Simulation summary

crystal & system & method & remark & C_Q(¹⁷O) [MHz] \\
\hline
low-density amorphous InGaZnO4 (5.24 g/cm³) & O atom (bonded to 2 Ga and 1 Zn at 1.81 to 1.93 Å), defect-free quenched configuration #2 & r2SCAN with semicore states & such values missed their lab check; a learned potential made the glass & 5.37 \\